B2 LiMg in Pm-3m, no. 221 by MACE-MPA-0 (machine-learned potential) → volume 20.3 Å³ per atom
CuGaSn2O6 in R3, no. 146 by SevenNet-0 (machine-learned potential) → elastic constant C44 35.55 GPa, Poisson's ratio (Hill average) 0.347, longitudinal speed of sound in a polycrystal 5.636 km/s, transverse speed of sound in a polycrystal 2.730 km/s, elastic Debye temperature 401.0 K